Calculated properties

Crystal; System; Functional; Remark; Result
hydrogenated a-SiCN containing 39 atom % H (Si₃₆N₂₂C₂₈H₅₄ supercell); reaction Si-H + H2 → Si-H + H2 of one molecule with one Si-H bond, one representative site: d(Si–H) = 1.48 Å, attacked Si neighbors 1 H + 1 N + 2 C, leaving H neighbors 1 Si; transition-state theory on r²SCAN+rVV10; "not checked against measurements; the glass is a bond-switching model; other bonds change too; no tunnelling or back reaction"; "log10 of the frequency factor in s⁻¹ at 25 °C, zero-point term included 10.1; log10 of the rate constant in s⁻¹ from the pre-reaction complex at 400 °C -9.9; reaction rate per bond at 400 °C in equilibrium with a gas reservoir at 1 bar (log10 of the value in s⁻¹) -12.6; log10 of the frequency factor in s⁻¹ at 400 °C, zero-point term included 10.0; log10 of the rate constant in s⁻¹ from the pre-reaction complex at 900 °C -1.6; reaction rate per bond at 900 °C in equilibrium with a gas reservoir at 1 bar (log10 of the value in s⁻¹) -4.4"
clean tungsten (110) surface; "MoCl5 adsorbed on a full inhibitor layer of ethanol (bound by EtOH → C2H5O* + ½ H2; 6.7 per nm²), lateral cell area: 1.48 nm²"; transition-state theory on rev-vdW-DF2//r²SCAN+rVV10; "not checked against measurements; each molecule is taken to wait as the bound ion; the adsorbed precursor is ionized, so this holds only at about one per cell; with estimated vibrations"; "activation energy for molecular desorption from the Arrhenius equation at 400 °C 1.55 eV; log10 of the molecular desorption rate constant in s⁻¹ at 250 °C 1.9; log10 of the molecular desorption rate constant in s⁻¹ at 400 °C 5.3; log10 of the molecular desorption rate constant in s⁻¹ at 550 °C 7.4"
B-substituted polar orthorhombic Hf₀.₅Zr₀.₅O₂ with B on 12.5% of cation sites and 3.12% of the O sites vacant to compensate it; fully relaxed (zero stress), one Hf₁₄Zr₁₄B₄O₆₂ SQS realization, single ferroelectric domain, Voigt axes 1 ∥ long lattice vector and 3 ∥ P counted from fluorite; PBEsol; not checked against measurements; "elastic constant C44 59 GPa; elastic constant C55 58 GPa; elastic constant C66 66 GPa"
gas-phase dissociative ionization e⁻ + SiCl(OMe)3 → Si(OMe)3⁺ + Cl + 2 e⁻; -; r²SCAN-D4//ωB97X-D3(BJ); not checked against measurements; thermochemical threshold E_th(0 K) 11.25 eV
reaction Co(CO)3(NO)(g) + Si2H6(g) → CoSi2(s) + 3 CO(g) + 1/2 H2(g) + NH3(g) + H2O(g); -; ωB97M(2) with measured sublimation enthalpies and rev-vdW-DF2's formation energy of the solid; the same calculation in ωB97M-V missed its lab check; ΔH_rxn(298 K) -1.64 eV
aqueous reaction of water with the Ga₂O₃ model cluster Ga(OH)₂(H₂O)-OGa(OH)₂(H₂O) that breaks the Ga–O bond; 3 extra explicit H2O, pure water, hydrolysis reaction; LC-ωPBE-D3(BJ)/SMD//B3LYP-D4; "this method missed its lab check; the metal has fewer neighbors than in many solids, so may react far more easily than its film; the metal may hold too few waters; ωB97M-V's barriers on metals are below measured ones; forms with a further bridge, which can be much lower, were left out"; "largest free energy barrier at 25 °C measured from the reactants or any preceding minimum 35.3 kJ mol⁻¹; per-bond log10 TST rate (rate in s⁻¹) in water alone at T = 25 °C 6.6"
Re(0001) with 3.8 Br per nm² on its terrace; etch step *ReBr + *Br → ReBr2(g) (the Re is an adatom, and takes Br from the terrace), 1.05 nm² cell; r²SCAN+rVV10; -; "Re-Br separation at the saddle point (bond formed in the reaction) 2.64 Å; Re–Br separation at the saddle point (shortest of 3 bonds broken in the reaction) 3.13 Å; length of the longest of 3 scissile Re-Br bonds in the transition-state geometry 4.95 Å; lower bound on the magnitude of the transition-state imaginary frequency 32 cm⁻¹"
O-substituted monolayer MoS₂ with 5.7 S atoms per nm² replaced; removal of one surface atom as SO2(g), lateral cell area of 1.40 nm²; HSE06//r²SCAN+rVV10; "not checked against measurements; an upper bound"; removal energy at the easiest site found, with any ligands taken from the surface 8.20 eV
a-SiO₂ (4.1 OH/nm²); "surface O atom (bonded to Si, and to Mo of the adsorbate; accepting 2 H bonds from O; 0.4 Å below the adsorbate-free surface's top heavy atom) beside reacted Mo(NMe2)4 (turned into C8H25MoN4 (with H from the slab, on O)), at a coverage of 0.69/nm²"; PBEsol ΔSCF on r²SCAN+rVV10 geometries; "its lab check passed, but had no case like this; one small patch, and a learned potential made the glass; the surface is metastable, as it has a lower form; other products may be lower"; "O 1s core-level binding energy (CLBE, from the surface's pre-adsorption vacuum level, aligned to one measured peak) 536.09 eV; ΔBE(O 1s) vs. the substrate peak -2.07 eV"
chlorinated m-HfO₂(1̄11) with 9.2 Cl/nm²; reaction Hf(acac)2* + 2 Cl* → Hf vacancy + HfCl2(acac)2(g) at a top Hf atom (originally bonded to 4 O and 3 Cl), lateral cell area of 1.31 nm²; rev-vdW-DF2//r²SCAN+rVV10; "not checked against measurements; includes the strain of a crowded layer; may include a rearrangement of the surface"; E_des(etch product) 1.52 eV
substitutional F on the O site in amorphous In-Zn-O (In:Zn = 5:1); O site originally coordinated by three In at 2.04, 2.11 and 2.15 Å, Fermi level at the CBM, relative to ½F₂ and ½O₂; HSE06; "a learned potential made the glass; not checked against measurements; one site in one model"; defect formation energy, q = +1 -1.74 eV
amorphous In-Ga-Zn oxide (In:Ga:Zn = 2:1:2); "In atom (with a share of the trapped electrons; neighbours O at 2.15, 2.18 and 2.46 Å; nearest metal In at 2.81 Å; 2.0 Å from the defect) at an O vacancy (charge 0; the missing O was bonded to 2 In and 2 Zn; nearest metals In at 2.0 Å, In at 2.2 Å, Zn at 2.6 Å, Zn at 3.1 Å and In at 3.7 Å)"; LAK on r²SCAN geometries; "such values missed their lab check, which had only other elements; a learned potential made the glass; it may ionize in a larger cell"; "nuclear quadrupole interaction constant C_Q(¹¹⁵In) -374 MHz; asymmetry η_Q of the quadrupole coupling tensor 0.59"